Calculated properties

Within r²SCAN+D3(BJ), TaS2 (space group #164) (on the lattice of TaSe2) is found to have a min. optical phonon freq. at Γ (imag. as negative) of 179.8 cm⁻¹. CaClI (space group #12) was studied in evGW0@r²SCAN, where its calculated direct band gap equals 6.963 eV. Within MS0, Mo2WTaP4 (space group #42) is found to have an enthalpy of formation of -0.5 eV per atom. Within DFT (PBEsol), InAgC4N4 (space group #215) (at 3 GPa) is found to have a volume per atom of 24 Å³/atom. GaIn2ScN4 (space group #156) was studied in rev-vdW-DF2 (remark: doubtful: it includes the strain energy of another functional's geometry), where its enthalpy of formation equals -0.6 eV per atom. Bi2Sb4O8S (space group #2) was studied in DFT-LDA, where its average electron effective mass equals 0.54 m_0. Within DFT (PBEsol), CaFeMnGe2 (space group I-4m2) is found to have an enthalpy of formation of -0.4 eV per atom. Within hybrid DFT (HSE06), Zn4SSeTe2 (space group #160) is found to have a calculated bandgap of 1.4 eV. Within PET-OMat-S (machine-learned potential), monoclinic TaBiBa2O6 (-2% uniaxial strain along [001]) is found to have a strain energy Es of 3.181 meV/atom and a uniaxial stress σ (positive in tension) of -3.105 GPa. In the lab, In2S3 (β, I41/amd) shows a density of 4.61 g/cm³. In2S3 (space group #12) was studied in DFT (r2SCAN), where its crystallographic density Dx equals 4.660 g/cm^3, its average nearest-neighbor distance equals 2.579 Å, its length of lattice vector a equals 6.571 Å, its cell parameter along the b axis equals 11.39 Å, its lattice parameter c equals 6.594 Å and its conventional unit cell angle β equals 109.8 degrees. Within DFT-LDA, Sr3PCl3 (space group #221) is found to have a directional harmonic mean hole mass ⟨1/mh*⟩⁻¹ of 0.395 m_0. Ag3C3N3Te2S (space group Cm) was studied in DD-r²SCANH, where its calculated bandgap equals 4.0 eV. Hf2N2Te (space group #71) was studied in PET-MAD-S 1.6 (machine-learned potential), where its min. optical phonon freq. at Γ (imag. as negative) equals 42.53 cm⁻¹. double perovskite NbScBa2O6 was studied in MACE-MPA-0 (machine-learned potential), where its min. optical phonon freq. at Γ (imag. as negative) equals 95.06 cm⁻¹. Within r²SCAN+rVV10, CrCu2S4 (space group #121) is found to have a calculated bandgap of 0.4 eV. GaLu2 (space group #139) (on the lattice of Y2Ga) was studied in DFT (r2SCAN), where its electronic DOS in a window of about ±0.2 eV centered on the Fermi energy equals 0.702 states/eV per atom, its average Fermi velocity equals 3.911 10⁵ m/s, its unscreened plasma energy averaged over polarisation directions equals 3.670 eV, its in-plane Drude plasma frequency equals 4.225 eV, its c-axis Drude plasma frequency equals 2.168 eV and its orientation-averaged ρλ product equals 18.86 10⁻¹⁶ Ω m². Within hybrid DFT (HSE06), SnHf3O8 (space group #121) is found to have a calculated bandgap of 5.5 eV. Within SevenNet-l3i5 (machine-learned potential), Hf8CN (space group #225) is found to have a min. optical phonon freq. at Γ (imag. as negative) of 42.33 cm⁻¹. Within PET-OMat-S (machine-learned potential), SrCa2Cu (space group P4mm) is found to have a volume per atom of 34 Å³/atom. Within MACE-MPA-0 (machine-learned potential), GaCuRhMg (space group #47) is found to have an enthalpy of formation of -0.4 eV per atom. Within hybrid DFT (HSE06), MgSr7Si4 (space group #215) is found to have a directional harmonic mean hole mass ⟨1/mh*⟩⁻¹ of 0.731 m_0. AgCuAlTe3 (space group P1) was studied in DFT (PBEsol), where its enthalpy of formation equals -0.2 eV per atom. Within DFT (PBEsol), CdMgCa2O4 (space group #65) is found to have a bulk modulus B0 of 128 GPa. Within v2-sregTM, Mn2BaSbAs (space group #107) (remark: not the ground state) is found to have an electronic DOS in a window of about ±0.2 eV centered on the Fermi energy of 0.578 states/eV per atom, a degree of spin polarisation around EF of -21.29 % and a largest on-site spin moment of 2.283 Bohr magnetons. ZnCdO2 (space group #21) was studied in PET-MAD-S 1.6 (machine-learned potential), where its Tr(κL)/3 at 300 K equals 9.832 W m⁻¹ K⁻¹ and its isotopically pure lattice thermal conductivity κ_pure at 300 K, averaged over x, y and z equals 10.19 W m⁻¹ K⁻¹. Cu3BaB2 (space group #191) was studied in DFT (PBEsol), where its enthalpy of formation equals 0.3 eV per atom. Within DFT (PBEsol), SnMg6S8 (space group #225) is found to have a static εr of 14. Within DFT (r2SCAN), Al2NP (space group #160) is found to have a length of lattice vector a of 3.458 Å, a lattice parameter c of 17.36 Å, a crystallographic density Dx of 2.742 g/cm^3, an average nearest-neighbor distance of 2.025 Å, a shortest N–neighbor distance in the first coordination shell of 1.896 Å and a maximum first-shell bond length around nitrogen of 2.065 Å. CuAu3 (space group #221) (-2% biaxial strain in the (110) plane) was studied in PET-MAD-S 1.6 (machine-learned potential), where its strain energy Es equals 5.484 meV/atom and its average in-plane stress (tensile positive) equals -2.558 GPa. TiWSi2 (space group Pmn21) was studied in TM, where its enthalpy of formation equals -0.5 eV per atom. ZnPdPtZr (space group #44) was studied in optB88-vdW, where its electronic DOS in a window of about ±0.2 eV centered on the Fermi energy equals 0.598 states/eV per atom and its average Fermi velocity equals 4.850 10⁵ m/s. Within BEEF-vdW, ZnPt3CaSr (space group #160) (+0.75% uniaxial strain along [1-100]) is found to have a volume per atom of 20 Å³/atom.